Calculated properties

According to r2SCAN on HSE06 geometries, $\mathrm{Rh_{Ge}}$ in rutile germanium(IV) oxide (charge +1, spin 1, about D2h symmetry, nucleus: Rh with 6 O at 1.91 to 1.92 Å, part of the defect and with the most spin) (remark: transition-metal guests' couplings missed their lab check; the orbital term is left out, and may be large) has an A$_{iso}$(¹⁰³Rh) of 33.3 MHz and an anisotropic ¹⁰³Rh hyperfine constant b (A∥ = a + 2b) of -9.13 MHz.

According to r2SCAN on HSE06 geometries, $\mathrm{Rh_{Sn}}$ in rutile tin(IV) oxide [P4$_{2}$/mnm] (charge 0, spin 1/2, about D2h symmetry, nucleus: Rh with 6 O at 1.97 to 2.01 Å, part of the defect and with the most spin) (remark: transition-metal guests' couplings missed their lab check; the orbital term is left out, and may be large) has an A$_{iso}$(¹⁰³Rh) of 41.7 MHz and an anisotropic ¹⁰³Rh hyperfine constant b (A∥ = a + 2b) of 19.8 MHz.

At the HSE06 level, interstitial Rh in 4H-SiC [P63mc] (4H polytype, charge +1, spin 1, about C3v symmetry, nucleus: Rh with 6 Si at 2.17 to 2.58 Å and 6 C at 2.18 to 2.33 Å, part of the defect and with the most spin) (remark: transition-metal guests' couplings missed their lab check; the ground state is unsure; the orbital term is left out, and may be large) shows an A$_{iso}$(¹⁰³Rh) of 47.4 MHz and an anisotropic ¹⁰³Rh hyperfine constant b (A∥ = a + 2b) of 0.47 MHz.